Simulation summary

- rhombohedral SrCa2MgAg4 [R-3m, no. 166]: r2SCAN intensity reflection coefficient at 450 nm 73 %, intensity reflection coefficient at 550 nm 71 %, intensity reflection coefficient at 633 nm 71 %, intensity reflection coefficient at 650 nm 72 %
- Mg2NiZn2 [Ibam]: r2SCAN intensity reflection coefficient at 450 nm 66 %, intensity reflection coefficient at 550 nm 70 %, intensity reflection coefficient at 633 nm 73 %, intensity reflection coefficient at 650 nm 73 %
- monoclinic La8RuRh2 [C2/m, no. 12]: r2SCAN intensity reflection coefficient at 450 nm 51 %, intensity reflection coefficient at 550 nm 55 %, intensity reflection coefficient at 633 nm 58 %, intensity reflection coefficient at 650 nm 59 %
- tetragonal Ca6Al2N [I4/mmm, no. 139]: r2SCAN intensity reflection coefficient at 450 nm 42 %, intensity reflection coefficient at 550 nm 48 %, intensity reflection coefficient at 633 nm 50 %, intensity reflection coefficient at 650 nm 49 %
- Pt2AlSi [P21/m]: r2SCAN intensity reflection coefficient at 450 nm 52 %, intensity reflection coefficient at 550 nm 49 %, intensity reflection coefficient at 633 nm 50 %, intensity reflection coefficient at 650 nm 50 %
- orthorhombic PtCu5Ga2 [Pbam, no. 55]: r2SCAN intensity reflection coefficient at 450 nm 55 %, intensity reflection coefficient at 550 nm 61 %, intensity reflection coefficient at 633 nm 64 %, intensity reflection coefficient at 650 nm 66 %
- cubic NdB6 [Pm-3m, no. 221]: r2SCAN intensity reflection coefficient at 450 nm 25 %, intensity reflection coefficient at 550 nm 11 %, intensity reflection coefficient at 633 nm 20 %, intensity reflection coefficient at 650 nm 39 %
- tetragonal Cu2MgSnSe4 [P-42m, no. 111]: r2SCAN intensity reflection coefficient at 450 nm 23 %, intensity reflection coefficient at 550 nm 22 %, intensity reflection coefficient at 633 nm 23 %, intensity reflection coefficient at 650 nm 23 %
- YPdBC [P4/nmm]: r2SCAN intensity reflection coefficient at 450 nm 42 %, intensity reflection coefficient at 550 nm 41 %, intensity reflection coefficient at 633 nm 39 %, intensity reflection coefficient at 650 nm 39 %
- orthorhombic La2PdSn [Amm2, no. 38]: r2SCAN intensity reflection coefficient at 450 nm 41 %, intensity reflection coefficient at 550 nm 46 %, intensity reflection coefficient at 633 nm 51 %, intensity reflection coefficient at 650 nm 51 %
- orthorhombic CaLaNi [Cmcm, no. 63]: r2SCAN intensity reflection coefficient at 450 nm 50 %, intensity reflection coefficient at 550 nm 53 %, intensity reflection coefficient at 633 nm 59 %, intensity reflection coefficient at 650 nm 59 %
- tetragonal BaMgSn [P4/nmm, no. 129]: r2SCAN intensity reflection coefficient at 450 nm 46 %, intensity reflection coefficient at 550 nm 51 %, intensity reflection coefficient at 633 nm 53 %, intensity reflection coefficient at 650 nm 52 %